DFT results

cubic FeSe<sub>2</sub>, (111) face, no spin
functional: r2SCAN+rVV10
surface formation energy: 1.5 J m⁻²

Ac<sub>4</sub>AlB<sub>12</sub>Mn<sub>3</sub>Si<sub>4</sub> in C222
functional: r²SCAN
largest site-resolved magnetic moment: 3.56 μ_B
spontaneous magnetization: 0.00 T
magnitude of the spin polarization at the Fermi level: 0.00 %
magnetic energy difference ΔE = E<sub>other</sub> − E<sub>FM</sub> (lowest-energy other order): -107 meV per magnetic atom

CrGe<sub>2</sub>O<sub>6</sub> in Fdd2
functional: HSE
E<sub>g</sub> (HSE06): 1.69 eV

orthorhombic CuLiO<sub>4</sub>V
functional: r2SCAN+U
formation enthalpy: -2.0 eV/atom

Li<sub>2</sub>N<sub>5</sub>Ti<sub>2</sub>V in P-1
functional: r²SCAN
atomic volume: 11 Å³ per atom

LiNbO3-type NiO<sub>3</sub>Pb, double counting: following, bands: r2scan, kelvin: 600
functional: r2SCAN+DMFT at 600 K
magnetic-ion character at the poorer band edge in DMFT, set to 0 if gapless or if a wide band determines the gap: 0.00 %

AlRuTiV in F-43m
functional: r²SCAN
largest site-resolved magnetic moment: 2.01 μ_B
spontaneous magnetization: 0.52 T
magnitude of the spin polarization at the Fermi level: 23 %
magnetic energy difference ΔE = E<sub>other</sub> − E<sub>FM</sub> (lowest-energy other order): 65.8 meV per magnetic atom

CrB2 in R-3m
functional: r²SCAN
formation enthalpy: -0.3 eV/atom
experiment: CrB2 (hexagonal, P6/mmm): formation enthalpy -30 kcal/mol